DFT results

We ran vdW-DF3-opt2 on the (11-20) surface of Zn4SSe2Te (space group R3m) (4.0 Å film) (remark: doubtful: it includes the strain energy of another functional's geometry) and found that its E_surf is 0.4 J m-2.
When hexagonal Laves phase NbCr₂ (101̄0) (film thickness 4.2 Å) is calculated with SevenNet-0 (machine-learned potential), the E_surf is 2.9 J m-2.
We ran MS-B86bl on the (11-20) surface of Mg4PtPdGe2 (space group P-6m2) (4.4 Å film) (remark: doubtful: it includes the strain energy of another functional's geometry) and found that its E_surf is 1.0 J m-2.
We ran HISS on the (100) surface of V8Mo (space group I4/mmm) (13.4 Å film) (remark: doubtful: it includes the strain energy of another functional's geometry) and found that its E_surf is 2.7 J m-2.
We ran r2SCAN+D3(BJ)+SOC on the (010) surface of BaWN3 (space group C2/m) (3.9 Å film) (remark: doubtful: it includes the strain energy of another functional's geometry) and found that its E_surf is 0.9 J m-2.
We ran LDA on the (101) surface of VAu3 (space group P4/nmm) (9.1 Å film) (remark: doubtful: it includes the strain energy of another functional's geometry) and found that its E_surf is 1.6 J m-2.
When rhombohedral MnNiF₆ (112̄0) (space group R3̄) (film thickness 9.9 Å) is calculated with r²SCAN, the E_surf is 1.2 J m-2.
When tetragonal CoPdNi₂ (1 1 0) (space group P4/mmm) (film thickness 9.1 Å) is calculated with HSE12s (remark: doubtful: it includes the strain energy of another functional's geometry), the E_surf is 0.8 J m-2.